First-principles data

[r2SCAN meta-GGA] amorphous phase of In-Ga-Zn-O with 1:1:2 cation stoichiometry, Ga atom (neighbours O at 1.81, 1.85 and 1.85 Å; nearest metal Ga at 3.06 Å; 1.88 Å from the defect) with the most spin in its sphere at an O vacancy (charge +1; the missing O was bonded to 2 Ga and 1 Zn; nearest metals Ga at 1.9 Å, Zn at 2.6 Å, Ga at 2.9 Å, Zn at 3.1 Å and Zn at 3.2 Å) (remark: not checked against measurements; a learned potential made the glass; this method's Ga and In couplings were 30 to 70% too small in two measured radicals; the isotropic part lacks core polarization; this form is never the stable one in HSE06): isotropic hyperfine parameter for ⁶⁹Ga = 2021 MHz, principal hyperfine parameter A_ii(⁶⁹Ga), smallest by absolute value = 1948 MHz, principal ⁶⁹Ga hyperfine coupling constant of intermediate magnitude = 1950 MHz, principal value of A(⁶⁹Ga) with the largest magnitude = 2164 MHz
[r2SCAN+rVV10] H-terminated Si(110) (apart from the reaction site), band of the symmetric Si-H stretch of SiH3 bonded to Si (one mode per cell) at the reacting site before the step Si2H5* → SiH* + SiH4(g) (at two bonded surface atoms (Si-Si2H5 and Si-H)), 1.3 nm² surface cell (remark: not checked against measurements; this method's intensities are noisy on Si and Ge, and weak ones by twofold or more): IR intensity per cell with the field normal to the surface = 34 km/mol